Calculated properties

Task: estimate the DFT-r2SCAN result for Zr$_{4}$N (Cmce).
Answer: calculated band-gap energy 0.00 eV